First-principles data

## Ag2CrO4 (space group Pnma)
r2SCAN results
D$_{calc}$: 5.75 g/cm³
energy relative to competing phases: -54 meV per atom
cohesive energy: 4.10 eV/atom
experiment: density 5.6 g/cm³

## NaBeAs (space group P-6m2)
r²SCAN+rVV10 results
bulk modulus B$_{0}$: 49 GPa

## NaCl-type SnAs
PBE results
atomic volume: 24.4 Å³/atom

## P2H4Cl2 (space group C2/m)
r²SCAN+D4 results
E$_{f}$: -0.32 eV/atom

## Be1 Ge1 N2 (space group Pna2$_{1}$)
r2SCAN results
maximum longitudinal piezoelectric stress coefficient: 0.28 C m⁻²
highest longitudinal piezoelectric charge constant: 0.7 pC/N
maximum longitudinal piezoelectric voltage coefficient: 8.1 mV m/N
largest shear piezoelectric strain constant: 1.0 pC/N
piezoelectric d coefficient for hydrostatic loading: 0.1 pC/N
highest piezoelectric coupling k² for thickness-longitudinal vibration: 0.2 %

## Al1 F1 O1 (space group P2$_{1}$/c), NSP calculation
HSE06+D3 results
atomic volume: 9.4 Å³/atom

## Cl3 Ge1 K1 (space group P2$_{1}$2$_{1}$2$_{1}$)
r²SCAN+rVV10 results
D$_{calc}$: 2.69 g/cm³
energy relative to competing phases: -29 meV per atom
cohesive energy: 3.32 eV/atom

## H6 Hf1 Na2 O6 (space group R$\bar{3}$)
r²SCAN+rVV10 results
vacuum level difference across the freestanding monolayer: 0.00 eV

## C1 N1 Rb1 S1 (space group Pbcm)
r2SCAN results
atomic volume: 23.4 Å³/atom

## Ca1 Mg3 Se4 (space group Pm)
HSEsol results
magnetic moment: 0.00 Bohr magnetons per atom

## Mg2 N2 Sr1 (space group P$\bar{3}$m1)
r2SCAN results
D$_{calc}$: 3.80 g/cm³
cohesive energy: 3.83 eV/atom

## Pd2 Zr1 (space group I4/mmm)
r2SCAN results
computed energy gap: 0.00 eV